First-principles data

Compound; System; Method; Remark; C_Q(¹⁷O) [MHz]; EFG asymmetry parameter η
amorphous InGaZnO4; O atom (bonded to 2 Ga and 1 Zn at 1.83 to 1.91 Å), non-defective cell, melt-quench realization 6; r²SCAN; "such values missed their lab check; a learned potential made the glass"; 5.37; 0.44